Simulation summary

According to ωB97X-D3(BJ), the reactant complex of the gas-phase ligand exchange SiH2(CH3)(N(CH3)2) + BH3 → SiH3N(CH3)2 + BH2CH3 (singlet) has a B-C distance (bond that the reaction forms) of 3.30 Å and a B-C Mayer bond order (bond that the reaction forms) of 0.00.